clean (001) facet of m-WO3, etch step CHF3(g) → CHF2 (on 1 O) + F (on 1 W) (CHF3 breaking its C-F bond), 1.08 nm² cell | r²SCAN+rVV10 | F-C separation at the saddle point (bond broken in the reaction): 2.21 Å | lower bound on the imaginary-mode wavenumber of the transition state: 279 cm^-1